DFT results

- Zn2SiO4 (Pbca), interstitial B: r2SCAN (remark: may include the filling of a band, with the framework broken) binding energy of one added B atom -2.78 eV
- triclinic La17MoO36Sn6 (P1): r2SCAN (remark: the magnetic order is undecided) magnetic moment 0.05 μB/atom
- tetragonal Al2CoRu (P4/mmm), (111) facet: RPBE adsorption energy of Cl by RPBE -1.079 eV
- tetragonal AgAlTe4Zn2 (I-42m): r2SCAN theoretical band gap 1.57 eV
- orthorhombic BiInTe (Pnma): HSE06 with spin-orbit coupling theoretical band gap 0.51 eV
- trigonal HfN2Zn (P3m1): r2SCAN electronic permittivity by r2SCAN 7.46
- monoclinic HeMo20W44 (Cm), no spin: r2SCAN density 16.33 g/cm³, cohesive energy 7.04 eV/atom, states at Fermi level 0.478 per eV per atom
- monoclinic Ba2DyO11V3 (P21/c): r2SCAN shear modulus 28 GPa, Young's modulus 75 GPa
- Ga2GeBr8 (C2/m): rev-vdW-DF2 magnetic moment 0.00 μB/atom
- pyrochlore Hf2Lu2O7: r2SCAN magnetic moment 0.00 μB/atom
- orthorhombic Fe3GaNi6 (Cmmm): r2SCAN largest atomic moment 3.06 μB, magnetisation 1.25 T, size of the spin polarisation at Fermi level 45 %, lead of parallel spins over the best other order 9 meV per magnetic atom
- monoclinic LaP7 (P21/c), Cr-on-P substitution: r2SCAN, against HSE06's band edges defect's donor level, below the conduction-band bottom 0.87 eV, defect's acceptor level, above the valence-band top 1.27 eV, defect's deepest level, from the nearer band edge 0.57 eV, peak of the defect's emission 0.50 eV, defect's classical barrier to capture 0.17 eV